- Si3C (P-6m2), (11-20) surface, 8.5 Å film: PET-OMat-S (machine-learned potential) surface energy 0.37 J/m²